DFT-r2SCAN predicts that N-site Sb in aluminium nitride (total magnetic moment 0 μB for q = +4 and 1 μB for q = +3, metastable configuration at q = +3) (remark: one charge is never the lowest (negative U); the spin is unsure; a lower electronic state was found; an unsure charge correction; one charge would lose its carrier to a band; such barriers missed their lab check, and real ones can be far lower) has a classical hole trapping barrier from configuration-coordinate potential energy curves, defect charge +3 before capture of 0.33 eV and a Marcus-theory energy barrier to hole capture, initial charge +3 of 0.33 eV.
PBEsol ΔSCF on r2SCAN geometries predicts that substitutional Sc in cubic diamond (carbon) (charge -1, atom: C with 3 C at 1.48 Å and 1 Sc at 1.91 Å, 1.9 Å from the defect) (remark: such values missed their lab check; one k-point can split like atoms by about 0.3 eV) has a C 1s core-level shift relative to the perfect crystal of -3.47 eV.
LAK on r2SCAN geometries gives cerium-doped α-Ga$_2$O$_3$, R-3c, with Ce substituting for 1.56% of the Ga atoms (6.5×10²⁰ /cm³) (periodically doped with neutral impurities, r2SCAN cell parameters from before doping, excluding SOC) (remark: not checked against measurements; dopant states pin the Fermi level, so the carrier count is an estimate) a ratio of doped to pristine conduction band velocity where E$_F$ would lie with one electron per dopant, corrected for the array's zone folding of 0.98, a spectral weight of the unfolded conduction band at the level corresponding to one electron per dopant of 96 %, a proportion of conduction-band wavefunction weight on Ce sites at E$_F$ assuming one electron per dopant of 0.8 % and a projection of the pristine host conduction band onto the atom the dopant replaces, at the Fermi energy assuming one electron per dopant of 0.9 %.
HSE06 on r2SCAN geometries predicts that a Ga atom (bonded to 5 O; 3.78 Å from the defect) at an O vacancy (charge 0; the missing O was bonded to 3 Ga and 1 Zn; nearest metals Ga at 1.4 Å, Ga at 1.8 Å, Ga at 2.4 Å, Zn at 2.5 Å and Ga at 3.7 Å) in amorphous multicomponent oxide with In, Ga and Zn cations in a mole ratio of 1:4:1 (remark: such values missed their lab check; a learned potential made the glass) has a ⁷¹Ga QCC (C_Q) of 11.3 MHz.
r2SCAN on HSE06 geometries gives a pair made of Zr-site Sc and an O vacancy in baddeleyite (zirconium oxide) (charge +2, spin 1/2, on the O site with 3 Zr at a mean 2.09 Å, about C1 symmetry, nucleus: Zr with 6 O at 2.03 to 2.26 Å, 3.61 Å from the atom with the most spin) a net spin within the atom's Voronoi cell of -0.001 electrons.
harmonic transition-state theory on r2SCAN+rVV10//rev-vdW-DF2 predicts that the reaction Pt(CH3)3(Cp)* + O* → Pt(CH2)(CH3)2(Cp)* + OH* on Pt(111) (remark: the same calculation in rev-vdW-DF2 missed its lab check on barriers; an adsorbate's ring lies on the surface, and has nearly left its metal) has a log10 of the reverse rate constant in s⁻¹ at 300 °C, per site at unit coverages of -14.2.
DFT-r2SCAN predicts that Mg segregated to the coincidence interface between Cu(111) and N-terminated wurtzite AlN(000$\bar{1}$) (Cu replaced by a solute atom 0.8 Å from the interface, coverage one solute per 0.72 nm², 13 and 9 surface cells matched, relative rotation 13.9°, AlN strained -2.2% and -2.2%) (remark: not checked against measurements; an idealized interface, with no sites tried inside the AlN; the cell's two interfaces act on each other across the thin layer) has a ΔE$_{seg}$ (bulk Cu substitutional reference, negative = exothermic segregation) of -1.91 eV.
DFT-r2SCAN gives Mn substituting for Ni at the coincidence interface of NiAl(110) with Si-terminated 3C-SiC(111) (Ni replaced by a solute atom 1.1 Å from the interface, coverage one solute per 1.16 nm², 10 and 14 surface cells matched, relative rotation 10.9°, SiC strained 1.4% and -0.6%) (remark: not checked against measurements; an idealized interface, with no sites tried inside the SiC) a segregation energy from substitutional solution in the NiAl bulk (negative when the solute is bound) of -0.46 eV.
rev-vdW-DF2 gives the Ni(CH$_2$CHCH$_2$)$_2$ adsorbate on the Al/Ni-terminated NiAl(110) slab with a pre-existing Ni adlayer of 22.4 atoms nm⁻² (lateral cell area: 0.94 nm²) (remark: this method missed its lab check on clean surfaces; the surface itself rearranges; the layer rearranges into a higher form than its reference, and a lower one may exist; an adsorbed state may be short-lived; it binds differently on the clean surface) a change in E$_{ads}$ with respect to the pristine surface (positive = less strongly bound) of -2.40 eV.
DFT-r2SCAN predicts that an N dangling bond (backed by three Si) with S in place of the N near the interface of Si3N4 on Si(111) (z = 5.1 Å into amorphous Si$_3$N$_4$, with z = 0 at interface 1) (remark: one site in one model; shallow levels aren't counted) has a stable charge q for E$_V$ ≤ E$_F$ ≤ E$_C$ of Si of 0.00 e.
r2SCAN molecular dynamics gives one impact of a neutral 50 eV Xe atom on bare monoclinic HfO$_2$($\bar{1}$11) slab (normal incidence, impact line 0.80 Å from an O atom 1.2 Å below the top and 1.59 Å from a Hf atom 1.2 Å below the top, slab at 0 K) (remark: one trajectory, not a mean) a kinetic energy of the retained atoms at the end of the 573 fs run of 8.19 eV, an increase in potential energy at the end of the 573 fs run of 15.88 eV and an energy lost to the surrounding solid (modeled as damping) by the end of the simulation at 573 fs of 23.58 eV.
optB86b-vdW on r2SCAN geometries predicts that vacancy-assisted Nb migration in orthorhombic zirconium disilicide (space group No. 63) (substitutional on the Zr site, bound to V_Zr, lattice parameters c < a < b, chemical-potential bounds set by elemental phases or spontaneous vacancies, no competing compounds) (remark: the same calculation in r2SCAN missed its lab check; diffusion in real samples may be far faster) has a Zr-rich activation energy for diffusion via equilibrium vacancies of 8.53 eV and a Si-rich activation energy for diffusion via equilibrium vacancies of 6.52 eV.